Computed values

G0W0 from r²SCAN predicts that calcium mercury molybdenum oxide (CaHgMo2O8) (space group I-4) has an offset of the lowest direct bandgap above the fundamental bandgap in one-shot GW before excitonic corrections of 0.09 eV.

G0W0 from r²SCAN predicts that Ba2Sr2O(O2)3 (space group Pmma) has an offset of the lowest direct bandgap above the fundamental bandgap in one-shot GW before excitonic corrections of 0.00 eV.